Compound & Symmetry & Case & Method & Remark & Result & experimental value \\
\hline
monoclinic InGaP$_{2}$ & Cm & - & r2SCAN+rVV10 & - & V/N 22.7 Å³ per atom & - \\
hexagonal Zr$_{6}$PdSe$_{2}$ & P-62m & (10-10) facet, slab thickness = 12.9 Å & DFT-HSE06 & - & computed E$_{gap}$ 0.00 eV & - \\
W2AgCuAl8 & P312 & neutral W vacancy (next to 3 Ag and 9 Al), 36-atom cell, from the pure elements & DFT-r2SCAN & - & formation energy E$_{f}$ 0.22 eV & - \\
orthorhombic AgCu$_{2}$I$_{2}$Br$_{2}$ & Cmm2 & - & DFT-HSE06 & - & density of states within about 0.4 eV of the Fermi energy 0.539 states/eV per atom & - \\
Cs2ThCl6 & Fm-3m & (111) surface, 6.2 Å film & DFT-r2SCAN & - & electron affinity 2.01 eV & - \\
orthorhombic magnesium ditelluride & Pnnm & (010) facet, slab thickness = 7.0 Å & DFT-r2SCAN & - & electron affinity 4.03 eV & - \\
BaCu2O2 & I41/amd & Cs substituting for Ba, 1 in 6 & PET-OMat-S (machine-learned potential) & - & substitution energy 2.40 eV & - \\
monoclinic Mn$_{5}$Co$_{2}$ & C2/c & (001) facet, slab thickness = 12.4 Å & DFT-PBEsol & doubtful & workfunction 4.38 eV & - \\
orthorhombic PbTe$_{2}$ & Pnnm & (001) facet, slab thickness = 9.5 Å & BEEF-vdW & - & ionization potential 4.61 eV & - \\
trigonal CoPdSb$_{2}$ & P-3m1 & (10-10) facet, slab thickness = 6.8 Å & DFT-HSE06 & - & computed E$_{gap}$ 0.00 eV & - \\
rhombohedral Ag$_{2}$TcI$_{6}$ & R-3 & - & rVV10 & - & bulk elastic modulus 27 GPa & - \\
monoclinic CoMnS$_{3}$ & P2$_{1}$/m & - & DFT-r2SCAN & doubtful & V/N 16.3 Å³ per atom & - \\
triclinic niobium pentoxide & P-1 & - & DFT-PBEsol & doubtful: it relaxed to a cell whose proportions differ from the given one's by over 8% & computed widest gap in the density of states around E$_{F}$ 2.175 eV; computed occupied-unoccupied gap 2.175 eV & Nb2O5 (phase not stated): band gap 3.4 eV (approximate) \\
trigonal Y$_{3}$Sb$_{2}$S & P-3m1 & (11-20) facet, slab thickness = 12.5 Å & DFT-PBEsol & - & workfunction 3.67 eV & - \\
orthorhombic Sc$_{5}$Se$_{4}$S & Immm & neutral Sc-site vacancy (site 3 of 3), 30 atoms per supercell, pure elements as reference & DFT-r2SCAN & - & formation energy E$_{f}$ 0.54 eV & - \\
CoPtZn2 & P4/mmm & - & r2SCAN+rVV10 & - & density of states within about 0.4 eV of the Fermi energy 0.287 states/eV per atom; spin polarization P close to the Fermi level -15.34 %; maximum atom-resolved spin moment 1.677 μ_B & - \\